Q: What does WC give for substitutional Rh on the Pb site in macedonite (PbTiO₃) (1 out of 8)?
A: The net spin magnetic moment per cell is 1 μB and the maximum local spin moment is 0.720 μB.

Task: estimate the r²SCAN+D3(BJ) result for a neutral O vacancy (site 1 of 3) in Sr₂CuP₂O₈ (C2/m) (26-atom simulation cell) (remark: not the ground state).
Answer: net spin magnetic moment per cell 2 μB and maximum local spin moment 0.642 μB

Task: estimate the HSE result for neutral H at an interstitial site in BaSrFeO₄ (Cmcm) (28-atom simulation cell).
Answer: net spin magnetic moment per cell 17 μB and maximum local spin moment 3.974 μB

Task: estimate the LDA result for a neutral Al vacancy (next to 1 As and 3 P) in GaAl₃P₂As₂ (P3m1) (32-atom simulation cell) (remark: doubtful: the moment doesn't fit the electron count, so bands are partly filled on this k-mesh).
Answer: net spin magnetic moment per cell 0.644 μB and maximum local spin moment 0.162 μB

Task: estimate the GGA-PBEsol result for neutral Li at an interstitial site in pyrite-type CdO₂ (24-atom simulation cell) (remark: doubtful: the moment doesn't fit the electron count, so bands are partly filled on this k-mesh).
Answer: net spin magnetic moment per cell 0.664 μB and maximum local spin moment 0.115 μB

Q: What does mBEEF give for a neutral Co interstitial in NbCoGe (F-43m) (48-atom cell) (remark: doubtful: the moment doesn't fit the electron count, so bands are partly filled on this k-mesh)?
A: The net spin magnetic moment per cell is 2.557 μB and the maximum local spin moment is 1.587 μB.

Q: What does GGA-PBEsol give for a neutral F vacancy in K2PdF6 (P-3m1) (27-atom cell)?
A: The net spin magnetic moment per cell is 1 μB and the maximum local spin moment is 0.514 μB.

Task: estimate the BEEF-vdW result for substitutional Ag on the Zr site in zircon (ZrSiO₄) (1 out of 6) (remark: doubtful: the moment doesn't fit the electron count, so bands are partly filled on this k-mesh).
Answer: net spin magnetic moment per cell 1.131 μB and maximum local spin moment 0.130 μB

Task: estimate the M06-SX result for a neutral Hf vacancy in CrTiHfN3 (P3m1) (24-atom cell) (remark: not the ground state; doubtful).
Answer: net spin magnetic moment per cell 10 μB

Task: estimate the r²SCAN result for substitutional Cl on the S site (site 1 of 4) in CsCr₅S₈ (C2/m) (Cl doping level: 12.5%) (remark: not the ground state).
Answer: net spin magnetic moment per cell 16 μB and maximum local spin moment 3.213 μB

Task: estimate the GAM result for substitutional Ag on the Ca site in monoclinic double perovskite Sr₂CaMoO₆ (1 out of 4).
Answer: net spin magnetic moment per cell 1.001 μB and maximum local spin moment 0.347 μB

Task: estimate the r²SCAN+rVV10 result for a neutral S vacancy (site 2 of 5) in W₃MoS₅Te₃ (Pm) (24-atom simulation cell) (remark: doubtful).
Answer: net spin magnetic moment per cell 0.225 μB and maximum local spin moment 0.125 μB

Task: estimate the GGA-PBEsol result for Br substituting for Se (site 1 of 2) in MgGaAlSe2Te2 (P1) (1 in 10).
Answer: net spin magnetic moment per cell 1 μB and maximum local spin moment 0.217 μB

Q: What does rVV10 give for substitutional P on the S site (site 1 of 2) in In₆TeS₂Se₃ (P3m1) (P doping level: 25%) (remark: doubtful)?
A: The net spin magnetic moment per cell is 0.163 μB and the maximum local spin moment is 0.052 μB.

Task: estimate the EV93 result for substitutional F on the O site (6-fold site) in antiferrodistortive SrTiO₃ (F doping level: 4.17%) (remark: doubtful: the moment doesn't fit the electron count, so bands are partly filled on this k-mesh).
Answer: net spin magnetic moment per cell 0.603 μB and maximum local spin moment 0.110 μB

Task: estimate the r²SCAN+rVV10 result for substitutional In on the Ga site (site 2 of 2) in MnGa₂S₂Se₂ (P1) (1 out of 10).
Answer: net spin magnetic moment per cell 25 μB and maximum local spin moment 4.374 μB

Q: What does WC give for a neutral Al vacancy in FeAlO₄ (I4₁md) (36-atom simulation cell) (remark: not the ground state; doubtful: the moment doesn't fit the electron count, so bands are partly filled on this k-mesh)?
A: The net spin magnetic moment per cell is 16.75 μB and the maximum local spin moment is 2.118 μB.

Task: estimate the HLE17 result for substitutional Sb on the Sn site in CoB₂SnO₆ (R3̄) (1 out of 4).
Answer: net spin magnetic moment per cell 11 μB and maximum local spin moment 2.690 μB

Q: What does GGA-PBEsol give for substitutional Hf on the W site in hexagonal WO₃ (P6/mmm) (Hf doping level: 11.1%) (remark: doubtful: the cells may be in different spin or electronic states, so their differences needn't come from the stated change)?
A: The net spin magnetic moment per cell is 0.169 μB and the maximum local spin moment is 0.014 μB.

Task: estimate the r²SCAN+D3(BJ)-ATM result for substitutional Ca on the Mg site (site 1 of 2) in Mg₂MoInO₆ (R3) (1 out of 8) (remark: doubtful: the cell isn't fully relaxed).
Answer: net spin magnetic moment per cell 4 μB and maximum local spin moment 0.689 μB

Task: estimate the GGA-PBEsol result for substitutional Cu on the Zn site in beta-ZnMoO₄ (1 out of 4).
Answer: net spin magnetic moment per cell 1 μB and maximum local spin moment 0.597 μB

Q: What does GGA-PBEsol give for a neutral F vacancy in Cs₃RhF₆ (R3̄) (30-atom simulation cell)?
A: The net spin magnetic moment per cell is 1 μB and the maximum local spin moment is 0.692 μB.

Q: What does BEEF-vdW give for substitutional Ge on the O site (next to 1 Sn) in Ruddlesden-Popper Ba₂SnO₄ (1 out of 20)?
A: The net spin magnetic moment per cell is 2 μB and the maximum local spin moment is 0.668 μB.

Task: estimate the BEEF-vdW result for substitutional Nb on the Ti site in HfTi₂Pt₄Sb₄ (I4̄2m) (1 out of 8) (remark: doubtful).
Answer: net spin magnetic moment per cell 0.497 μB and maximum local spin moment 0.181 μB